Simulation summary

Calculations on an inhibitor layer of ethanethiol (bound by EtSH → C2H5S* + ½ H2) on clean Cu(111) (1.48 nm² periodic slab, molecular surface concentration 0.7 nm⁻²) with r2SCAN+rVV10 yield a ⟨d(S–Cu)⟩ for bonds to the surface of 2.38 Å, an average total Bader charge of the largest chemisorbed fragment of a molecule of -0.35 e and a change in surface dipole moment per simulation cell from the uninhibited surface (positive when its positive end faces outward) of 0.33 e Å.